DFT results

DD-RSH-CAM gives Sn on Al's site in Ga7AlAs8 (space group F-43m) (an ordered alloy) (remark: this method missed its lab check) a highest stable charge of 1 e and a lowest stable charge of 0.00 e.
DFT-HSE06 predicts that germanium incorporated on the gallium sublattice in luzonite Ga₀.₇₅Al₀.₂₅As (space group P4̄3m) (alloy with an ordered atomic arrangement) (remark: this method missed its lab check) has a highest stable charge of 1 e and a lowest stable charge of 0.00 e.
r2SCAN with HSE06 band edges predicts that tungsten incorporated on the aluminum sublattice in ordered In₀.₅Al₀.₅P (space group P4̄m2) (remark: a charge may not be stable) has a highest stable charge of 2 e.
DFT-HSE06 predicts that cerium incorporated on the aluminum sublattice in ordered Ga₀.₂₅Al₀.₇₅P (space group P4̄3m) (alloy with an ordered atomic arrangement) (remark: a charge may not be stable; not checked against measurements) has a highest stable charge of 1 e and a lowest stable charge of 0.00 e.
DD-RSH-CAM gives nitrogen incorporated on the tellurium sublattice in Bi₃SbTe₆ (space group R3̄m) (chemically ordered alloy, 6c position with a first shell of 3 Bi at a mean radius of 3.07 Å) (remark: a lower state may be missing; this method missed its lab check) a highest stable charge of 0.00 e and a lowest stable charge of -1 e.
r2SCAN+rVV10 with HSE06 band edges gives a platinum interstitial in monoclinic As₂Se₃ (space group P2₁/c) (remark: a lower state may be missing; a further charge may be stable) a highest stable charge of 2 e and a lowest stable charge of -2 e.
DD-RSH-CAM predicts that B on Te's site in ZnTe (space group F-43m) has a highest stable charge of 1 e.
DFT-HSE06 gives gold incorporated on the lithium sublattice in trigonal LiNbO₃ (remark: a further charge may be stable) a highest stable charge of 4 e and a lowest stable charge of 0.00 e.
r2SCAN with HSE06 band edges gives Bi on As's site in InAl3As4 (space group P-43m) (an ordered alloy) (remark: a charge may not be stable) a highest stable charge of 1 e and a lowest stable charge of 0.00 e.
r2SCAN with HSE06 band edges gives a tungsten interstitial in ordered In₀.₂₅Al₀.₇₅P (space group P4̄3m) (alloy with an ordered atomic arrangement) (remark: a lower state may be missing; a charge may not be stable) a highest stable charge of 3 e.
DFT-HSE06 gives Rh on Li's site in ferroelectric LiTaO3 (space group R3c) (remark: a further charge may be stable; the carriers may be the host's own; a charge may not be stable) a highest stable charge of 5 e.
DFT-HSE06 gives niobium incorporated on the aluminum sublattice in ordered Ga₀.₇₅Al₀.₂₅P (space group P4̄3m) (alloy with an ordered atomic arrangement) (remark: a charge may not be stable) a highest stable charge of 2 e and a lowest stable charge of -1 e.